DFT results

r2SCAN+D4 gives monoclinic Bi2Se3 (P21/c, monoclinic) a calculated band gap of 0.59 eV. Experiment gives Bi2Se3 (phase not stated) a band gap of 0.3 eV (direct).

r2SCAN predicts that Ca2SnSiTe6 (Pnma) has a formation energy of -0.72 eV/atom.

r2SCAN+rVV10 predicts that monoclinic Pb3CdZn2O6(OH)6 (P21/c, monoclinic) has a bulk modulus of 131 GPa.

r2SCAN gives monoclinic CuIrO2 (P2/m, monoclinic) a density of 10.50 g/cm³, an energy above competing phases of 203 meV/atom, a cohesive energy of 4.71 eV/atom and a states at Fermi level of 0.38 per eV per atom.